Computed values

## Na2InAlS4 in I-4
r2SCAN results
hole eff. mass (directional harmonic avg.): 0.816 m0
maximum zone-centre vibrational frequency of the computational cell: 443.7 cm^-1

## Mg4Bi2O in I4/mmm
TASK results
hole eff. mass (directional harmonic avg.): 0.308 m0

## RbLuRuH$_6$ in F$\bar{4}$3m
r2SCAN+D3(BJ)-ATM results
remark: doubtful
hole eff. mass (directional harmonic avg.): 4.143 m0

## SrH2PbO2BrCl in Cm
LAK results
remark: doubtful
hole eff. mass (directional harmonic avg.): 2.672 m0

## Ba2SrCaTe4 in Cmmm
r2SCAN results
hole eff. mass (directional harmonic avg.): 0.394 m0
maximum zone-centre vibrational frequency of the computational cell: 154.2 cm^-1
mixing enthalpy with respect to Cmmm Ba$_3$CaTe$_4$ and Cmmm Sr$_3$CaTe$_4$: 28.42 meV atom⁻¹

## CdHg$_2$SnTe$_4$ in I$\bar{4}$
r2SCAN results
hole eff. mass (directional harmonic avg.): 0.651 m0

## KNa$_3$H$_2$O$_2$Cl$_2$ in Pm
r2SCAN results
remark: doubtful
hole eff. mass (directional harmonic avg.): 5.284 m0

## Zn4SSe2Te in R3m
AM05 results
hole eff. mass (directional harmonic avg.): 0.243 m0

## SrZn$_2$P$_2$ in P$\bar{3}$m1
GLLB-SC results
hole eff. mass (directional harmonic avg.): 0.250 m0

## Cs$_2$Li$_3$At$_5$ in C2/m
r2SCAN results
hole eff. mass (directional harmonic avg.): 0.812 m0

## Al$_2$TeS$_2$ in Cc
PBEsol results
hole eff. mass (directional harmonic avg.): 0.690 m0
Hill shear modulus: 21.93 GPa
Hill Young's modulus E$_H$: 54.98 GPa
maximum zone-centre vibrational frequency of the computational cell: 405.0 cm^-1
mixing enthalpy with respect to Cc Al$_2$Te$_3$ and Cc Al$_2$S$_3$: 38.26 meV atom⁻¹
Poisson's ratio (Voigt–Reuss–Hill average): 0.254

## Ba$_2$Mg$_2$Bi$_2$O in P6$_3$/mmc
r2SCAN results
hole eff. mass (directional harmonic avg.): 0.185 m0

## Zn$_2$HgSeTe$_2$ in Cm
r2SCAN+rVV10 results
hole eff. mass (directional harmonic avg.): 0.159 m0

## Pb$_3$S$_2$Br$_2$ in C2/m
PBEsol results
hole eff. mass (directional harmonic avg.): 0.384 m0
Hill shear modulus: 7.02 GPa
Hill Young's modulus E$_H$: 18.57 GPa
Poisson's ratio (Voigt–Reuss–Hill average): 0.322
polycrystalline longitudinal elastic wave velocity v$_l$: 2.062 km s⁻¹
v$_t$ (polycrystal): 1.057 km s⁻¹

## SiGeTe2I2 in P-1
r2SCAN+rVV10 results
hole eff. mass (directional harmonic avg.): 0.345 m0
mixing enthalpy with respect to C2/m SiTeI and C2/m GeTeI: -0.295 meV atom⁻¹

## Ga$_2$Te$_2$S$_3$ in C2/m
rVV10 results
hole eff. mass (directional harmonic avg.): 0.214 m0
Hill shear modulus: 11.95 GPa
Hill Young's modulus E$_H$: 30.78 GPa
maximum zone-centre vibrational frequency of the computational cell: 305.3 cm^-1
Poisson's ratio (Voigt–Reuss–Hill average): 0.289